DFT results

Compound & Symmetry & Method & Remark & Energy relative to the composition-weighted average of TiVSi4 and TiTaSi4 in their F222 forms [meV atom⁻¹] \\
\hline
orthorhombic VTaTi2Si8 & C222, no. 21 & WC & doubtful: it includes the strain energy of another functional's geometry & 1.576 \\